Simulation summary

* monoclinic SnLa2CaN [P2/m, no. 10], Mn(Sn) center, 1 out of 6: r2SCAN+rVV10 electronic density of states near the Fermi level (within about 0.4 eV) 0.431 states/eV per atom, spin polarisation near the Fermi level -15.03 %, M_tot per cell 3.927 μ_B, highest spin magnetic moment among all atomic sites 4.832 μ_B